DFT results

Formula  Symmetry  Case  Theory  Remark  Result
GaAl6(100) slab  C2/m  14.1 Å film  DFT (LDA)  doubtful: it includes the strain energy of another functional's geometry  γ_surf 1.0 J/m2
β-Nb2N  P-31m  Bi substituting for Nb, 1 in 18  DFT (r2SCAN)  -  density of electronic states g(E) within roughly 0.4 eV on either side of the Fermi level 0.438 states/eV per atom